DFT results

| compound | space group | system | expt. | method | remark | effective mass of electrons [m₀] |
|---|---|---|---|---|---|---|
| ordered AlP0.75As0.25 | Amm2 | +2% equibiaxial strain in (001) | - | GLLB-SC | - | 0.36 |
| barium lead zirconium oxide BaPbZr2O6 | P4/mmm | - | - | PBE | - | 0.90 |
| indium aluminum oxide InAlO3 | R3 | - | - | LDA | - | 0.28 |
| KNaTiO3 | C2/c | -3% uniaxial strain along [010] | - | PBEsol | doubtful | 2.89 |
| Zn2ZrGeO6 | R3 | - | - | PBEsol | - | 0.34 |
| magnesium cadmium zinc selenide Mg3CdZn2Se6 | P3m1 | - | - | revPBE | - | 0.14 |
| WMoSTe3 | P3m1 | under uniaxial strain of -2% in the [11-20] direction | - | mBJ | doubtful | 0.56 |
| ordered Sn0.1Si0.4Ge0.5 | I-4m2 | -1.5% equibiaxial strain in (001) | - | GFN1-xTB (tight binding) | doubtful: the gap is so narrow that the bands may be inverted | 0.33 |
| GaB3P4 | P-43m | - | - | PBE+SOC | - | 0.25 |
| scandium indium oxide ScIn3O6 | R3 | +1.6% biaxial (0001) strain at constant perpendicular cell length | - | PBEsol | - | 0.25 |
| MgCdSiGeO6 | R3 | - | - | PBEsol | - | 0.30 |
| sinoite (Si2N2O) | - | +2% strain along the [001] axis, no transverse cell relaxation | - | MS2 | - | 0.45 |
| barium zirconium tin oxide Ba3ZrSn2O9 | P4/mmm | +1.2% equibiaxial strain in (001) | - | PBEsol | - | 0.21 |
| copper scandium gallium oxide Cu2ScGaO4 | P-3m1 | - | - | LDA | - | 0.47 |
| cesium rubidium tantalum selenide Cs2RbTaSe8 | I-42m | - | - | r2SCAN | - | 0.90 |
| AlBN2 | P-4m2 | -3.6% biaxial strain in the (001) plane, other dimensions held | - | r2SCAN | doubtful | 0.39 |
| Mg2SnSiN4 | C2 | +3.6% biaxial (001) strain at constant perpendicular cell length | - | PBE | - | 0.22 |
| Sc2AsPO8 | I-4m2 | +1.5% biaxial (001) strain at constant perpendicular cell length | - | PBEsol | doubtful | 0.90 |
| defect chalcopyrite ZnIn2Se4 | - | - | - | r2SCAN | - | 0.15 |
| cubic BaTiO3 | Pm-3m | - | BaTiO3 (phase not stated): electron mass = 10 m_e (smallest effective mass, slightly oxygen-deficient) | PBE | - | 0.61 |
| α-NaOH | - | +1.5% equibiaxial strain in (001) | - | SCAN | - | 0.50 |
| α-B | R-3m | - | B (β-rhombohedral, R-3m): electron mass = 4.5 m_e | r2SCAN | - | 0.64 |
| open-framework Si (Si24) | - | under 6 GPa | Si (phase not stated) at ambient pressure: electron mass = 0.19 m_e (lowest value of the anisotropic mass) | PBE | - | 0.29 |
| ruthenium oxide RuO4 | C2/c | under 4 GPa | - | rev-vdW-DF2 | - | 3.10 |